Q: What does DFT-LDA give for P substituting for O (next to 1 Si) in Mg4SnSiO8 in F-43m (12.5% P) (remark: doubtful)?
A: The net magnetic moment of the simulation cell (spin only) is 0.000 μ_B and the maximum site-projected spin moment is 0.000 μ_B.